Computed values

SiF adsorbed on Si-terminated C49-TiSi2(021) (axes a < c < b) was studied in optB88-vdW//rev-vdW-DF2 (remark: the same calculation in rev-vdW-DF2 missed its lab check), where its energy of formation from HF(g), SiH₄(g) and H₂(g) equals -1.68 eV.